According to ωB97M-V/SMD//B3LYP-D4, the aqueous cleavage of the Si-H bond of Si-H at a corner of a ten-atom cage cut from silicon and capped with H, as on a (111) face (a cluster model of silicon) by F⁻ with NH4⁺ (3 further explicit waters, etchant at 1 mol/L, its parts already together, associative path) (remark: this method missed its lab check) has a Gibbs energy of the reactant complex relative to the separated reactants (25 °C) of 29.4 kJ/mol, a Gibbs energy of the intermediate relative to the separated reactants (adduct, 25 °C) of 55.4 kJ/mol, a Gibbs energy of the second transition state relative to the separated reactants (Si-H breaks and H transfer, 25 °C) of 134.2 kJ/mol and a Gibbs energy of the product complex relative to the separated reactants (25 °C) of -5.1 kJ/mol. According to rev-vdW-DF2, an ordered monolayer of the carboxylic acid C8H8O2 (R-COOH → RCOO* + ½ H2, R = benzyl) on bare Mo(110) (3.58 molecules per nm², 1 per cell) (remark: this kind of calculation missed its lab check; such changes were mostly too negative; a carboxylate has bent over, and binds through its carbon too) has a change in work function on coating of -0.75 eV. According to r2SCAN+rVV10, Mo adatom on free-standing monolayer MoSi2N4 has a most stable charge with Fermi level in mid gap of 0.00 e. At the HSE06 hybrid DFT level, migration of the beryllium interstitial in tetragonal GeO2 (path: the lowest for long-range travel along one line, charge +2) (remark: not checked against measurements) shows a lowest principal value of the saddle's elastic dipole less the ground state's orientation average (positive if it expands the crystal) of -3.1 eV, a middle principal value of the saddle's elastic dipole less the ground state's orientation average (positive if it expands the crystal) of 0.5 eV and a highest principal value of the saddle's elastic dipole less the ground state's orientation average (positive if it expands the crystal) of 3.4 eV. According to LAK on r2SCAN geometries, a Zn atom (bonded to 4 O; 3.80 Å from the defect) at an O vacancy holding one H (charge -1; as H on metal; the missing O was bonded to 4 Zn; nearest metals Zn at 1.7 Å, Zn at 2.0 Å, Zn at 2.3 Å, Zn at 2.7 Å and Zn at 3.3 Å) in amorphous Ga-Zn oxide (Ga:Zn = 1:2) (remark: such values missed their lab check; a learned potential made the glass; it may ionize in a larger cell; metals trap two of the electrons, and in HSE06 such forms are almost never as stable as charge +1; includes a lasting rearrangement of the glass) has a quadrupole coupling C_Q of ⁶⁷Zn of 32.1 MHz. At the HSE06//r2SCAN+rVV10 level, a reconstructed hydroxylated tetragonal SrTiO3(001), SrO-terminated, with OH bridging two Sr and lattice OH, after replacing 0.8 OH per nm² by Cl (1.21 nm² cell) shows a highest occupied level of the slab's upper half (relative to vacuum) of -6.38 eV and a lowest unoccupied level of the slab's upper half (relative to vacuum) of -2.69 eV. According to DD-PBE0 on HSE06 geometries, Ca on Ga's site next to Sc on Ga's site in wurtzite GaN (space group P63mc) (charge +1, spin 1, about Cs symmetry, nucleus: Sc with 4 N at 2.02 to 2.08 Å, part of the defect, 4.84 Å from the atom with the most spin) (remark: transition-metal guests' couplings missed their lab check) has an isotropic ⁴⁵Sc hyperfine coupling a of -0.27 MHz and an axial ⁴⁵Sc hyperfine coupling b (A∥ = a + 2b) of -0.10 MHz. At the r2SCAN+rVV10 level, the reaction 1/2 O2(g) → O(surface) on O-adsorbed GaAs(110) (θ = 26.6 O/nm², initially adsorbate-free surface) (1.35 nm² cell) (remark: this method missed its lab check on metals; a rebuilt layer, which a real surface needn't reach) shows a mean reaction energy (from zero up to this coverage) of -2.46 eV and a mean reaction energy (from 17.7 per nm² up to this coverage) of -2.39 eV. At the r2SCAN+rVV10 level, (Be, Hf) co-doped layered hexagonal AlN with 12.5% Be and 12.5% Hf on the cation sites, layers held flat (stress-free, one quasi-random Al36Be6Hf6N48 cell) shows a mean Bader charge of Al of 2.52 e, a mean Bader charge of Hf of 2.34 e, a mean Bader charge of Be of 1.74 e and a mean Bader charge of N of -2.40 e. According to r2SCAN+rVV10, a CuInP2S6-type monolayer of AgBiP2Se6 in its polar form (the polar form is taken with its dipole pointing up, doped by two symmetric gates, carriers at 300 K, atoms held fixed) (remark: not checked against measurements; rough if the carriers fill a light pocket) has a Fermi level minus the valence band maximum with 10×10¹³ holes per cm² of -20 meV, a Fermi level minus the valence band maximum with 3×10¹³ holes per cm² of 26 meV, a Fermi level minus the valence band maximum with 1×10¹³ holes per cm² of 58 meV, a Fermi level minus the conduction band minimum with 1×10¹³ electrons per cm² of 6 meV and a Fermi level minus the conduction band minimum with 3×10¹³ electrons per cm² of 57 meV. According to one-shot HSE06 on r2SCAN+rVV10 orbitals and geometries, a free-standing (100) film of 6 cation layers cut from polar orthorhombic (Pca21) HfO2 (polar axis c, 1×2 cell, bare, doped with 2 In for Hf and 1 O vacancy per 51 Å² cell, dopants in the second cation layer) (remark: the same calculation in r2SCAN+rVV10 missed its lab check; the doped film is only metastable with the dopants in the middle; includes a rearrangement of a face with the dopants in the middle) has a segregation energy from the film's middle (negative if favorable) of -0.120 eV per In. According to rev-vdW-DF2, the band of the antisymmetric deformation of CH3 bonded to Si (6 modes per cell) at the reacting site after the step SiMe3Cl → SiMe3* + Cl* on bare monoclinic HfO2(-111) (1.3 nm² cell) (remark: such values missed their lab check in r2SCAN+rVV10; the product may have lower forms) has a harmonic wavenumber (intensity-weighted mean) of 1416 cm-1. According to r2SCAN ΔSCF, F on O's site next to Y on Al's site in α-Al2O3 (space group R-3c) (charge +1, atom: Y with 8 O at 2.03 to 3.06 Å and 1 F at 2.39 Å, part of the defect) (remark: such values missed their lab check, which had only other elements) has a core-level Y 3d binding-energy shift (relative to Y on Al's site at charge 0) of 0.72 eV, an initial-state part of the Y 3d shift (relative to Y on Al's site at charge 0) of 0.73 eV and a final-state (screening) part of the Y 3d shift (relative to Y on Al's site at charge 0) of -0.01 eV. At the HSE06-D3(BJ)//r2SCAN+rVV10 level, the etch step (*Si)3Si(CH3) + HCl(g) → (*Si)3SiCl + CH4(g) (HCl replacing CH3) on Si(111), with one CH3 on each top Si atom (1.15 nm² cell) (remark: its k-points omit Γ, so the gap may be too wide) shows a computed gap of the thin slab with its surface states (before the step) of 1.81 eV, a highest occupied level of the slab (before the step, relative to vacuum) of -4.37 eV, a lowest unoccupied level of the slab (before the step, relative to vacuum) of -2.56 eV, a computed gap of the thin slab with its surface states (at the transition state) of 1.53 eV, a computed gap of the thin slab with its surface states (after the step, with any gaseous product gone) of 1.81 eV and a highest occupied level of the slab (after the step, with any gaseous product gone, relative to vacuum) of -4.66 eV. At the PBEsol on HSE06 geometries level, a fluorine–nitrogen defect pair (F_O–N_O) in zircon-type O4SiZr (charge +1, spin 1/2, about Cs symmetry) shows a net spin on all the F atoms of 0.00 electrons, a net spin on all the N atoms of 0.79 electrons, a net spin on all the O atoms of 0.21 electrons, a net spin on all the Si atoms of 0.01 electrons and a net spin on all the Zr atoms of -0.01 electrons. At the r2SCAN meta-GGA level, an O atom (bonded to 2 Ga and 1 Zn; 3.20 Å from the defect) at an O vacancy (charge 0; the missing O was bonded to 2 Ga and 1 Zn; nearest metals Ga at 1.6 Å, Zn at 1.7 Å, Ga at 2.8 Å, Zn at 3.0 Å and Ga at 3.2 Å) in Ga-Zn-O in the amorphous phase (Ga:Zn at. ratio 1:1) (remark: such values missed their lab check; a learned potential made the glass) shows a quadrupole coupling C_Q of ¹⁷O of 5.43 MHz and a field-gradient asymmetry η of 0.60.